HSE06 on r2SCAN geometries run on amorphous In-Ga-Zn oxide (In:Ga:Zn = 5:1:3), Zn atom (bonded to 4 O at 1.97 to 2.00 Å), defect-free, quenched sample 5 (remark: such values missed their lab check; a learned potential made the glass; the sign means little, as η is near 1) finished: ⁶⁷Zn C_Q = -17.9 MHz
HSE06 hybrid DFT run on cadmoselite (CdSe), substitutional Be on the Cd site (Be_Cd) finished: stable dopant charge state q (the only one) = 0.00 e
rev-vdW-DF2//r2SCAN+rVV10 run on non-crystalline SiO2 bearing 4.1 fluorine atoms per nm², etch step (*O)3SiF + COF2(g) → (*O)2SiF2 + *OCOF (COF2 breaking the Si-O back bond), 1.45 nm² slab cell, reaction at the Si with starting bonds of 1.56 Å to F and 1.61, 1.62 and 1.64 Å to O, of which the 1.64 Å one is cleaved (remark: r2SCAN+rVV10 missed its lab check on barriers; one patch of a glass that a learned potential made; one site of one small amorphous model; the surface is metastable, as it has a lower form) finished: activation barrier relative to the adsorbed reactants = 1.66 eV, transition-state energy relative to the separated reactants = 1.36 eV, backward barrier = 2.94 eV, effective activation energy Ea,eff (greatest rise from any state to any later state) = 1.66 eV
HSE06 on r2SCAN geometries run on F-substituted monolayer MoS2 (2.9 F per nm² on S sites), recoil ejection of MoF from the surface, MoF (bridging ligands included) kicked normal to and out of the surface, 3 Mo-S, 2 Mo-F and 1 F-Mo bonds to the surface, Mo lying 1.51 Å below the top atom, 1.40 nm² lateral cell, 0 K (remark: not checked against measurements) finished: energy cost of removing a neutral MoF group with both fragment and surface held rigid = 7.78 eV
rev-vdW-DF2//r2SCAN+rVV10 run on bare bixbyite Y2O3(111) surface, reaction Y* + B(CH3)3(g) → [1 B in Y's place]* + Y(CH3)3(g) at a top Y atom (originally bonded to 5 O), 1.94 nm² surface cell (remark: not checked against measurements) finished: reaction energy for the conversion step = 6.00 eV
transition-state theory on RPBE with r2SCAN+rVV10's prefactor run on one Co adatom on strained Au(111) (εxx = εyy = +1.5%) (remark: not checked against measurements; only a scale, as the barrier is under 3 kT) finished: hop frequency per pathway in the easiest direction at 100 °C = 2.7e+11 s⁻¹, hop frequency per pathway in the easiest direction at 250 °C = 5.4e+11 s⁻¹, hop frequency per pathway in the easiest direction at 400 °C = 8e+11 s⁻¹
HSE06 on r2SCAN geometries run on amorphous GaZnO_x (Ga/Zn = 2/1), O atom (bonded to 3 Ga and 1 Zn; 2.66 Å from the defect) at an O vacancy holding one H (charge +1; as H on metal; the missing O was bonded to 3 Ga; nearest metals Ga at 1.6 Å, Ga at 2.7 Å, Ga at 3.2 Å, Ga at 3.4 Å and Zn at 3.4 Å) (remark: such values missed their lab check; a learned potential made the glass) finished: ¹⁷O QCC (C_Q) = 3.14 MHz
r2SCAN meta-GGA run on Fe at the Ru(0001)/TiN(111) coincidence interface with Ti-terminated TiN, lowest-energy site, one solute atom per 1.01 nm², 16:13 surface unit cell match, twist angle 13.9°, TiN strain 0.3% and 0.3% (remark: an idealized interface, with no sites tried inside the TiN) finished: smallest Fe-Ti spacing around the Fe solute = 2.44 angstrom, smallest Fe-Ru spacing around the Fe solute = 2.52 angstrom, Bader charge on the Fe solute atom = 0.18 e, Hirshfeld magnetic moment of the Fe solute = 2.61 Bohr magnetons, atomic volume of the Fe solute (Voronoi) = 13.8 Å3